Computed values

At the rev-vdW-DF2 with spin-orbit coupling level, a three-layer MoSe2/WSe2/MoSe2 van der Waals heterostructure with the bottom-to-top stacking sequence AbA BaB AbA (stacking written from the bottom layer up, anion sites capitalized, lattice mismatch fully accommodated by strain) (remark: not checked against measurements) shows a layer 2 character of the conduction-band minimum (bottom layer = 1) of 40 % and a layer 3 character of the conduction-band minimum (bottom layer = 1) of 30 %.

According to rev-vdW-DF2 with spin-orbit coupling, a 3-layer stack of GaSe in AbbA BaaB AbbA stacking (atomic planes listed from the bottom, A/B/C for anions and a/b/c for cations) (remark: not checked against measurements) has a layer 2 character of the conduction-band minimum (bottom layer = 1) of 38 % and a layer 3 character of the conduction-band minimum (bottom layer = 1) of 31 %.

At the r²SCAN+rVV10 level, a stack of MoS2, MoS2 and WS2 (bottom to top) in AbA BcB CaC stacking (stacking written from the bottom layer up, anion sites capitalized, lattice mismatch fully accommodated by strain) (remark: not checked against measurements) shows a layer 2 character of the conduction-band minimum (bottom layer = 1) of 0.00 % and a layer 3 character of the conduction-band minimum (bottom layer = 1) of 0.00 %.